First-principles data

Cd4PbSe5 [Imm2, orthorhombic], +5.4% [100]/[010] shear strain | PBEsol+D3(BJ) | strain energy 1.461 meV per atom | tangential stress 0.296 GPa
Sc3MgO [Pm-3m, cubic], +4.5% [110]/[001] shear strain | r2SCAN | lowest ω_opt(Γ) (< 0 if imaginary) 202.2 1/cm
PdNiNb2Hf2 [P4mm, tetragonal] | HSE06 | calculated band gap 0.00 eV
GaIn2Zr [I4/mmm, tetragonal] | LDA | calculated band gap 0.00 eV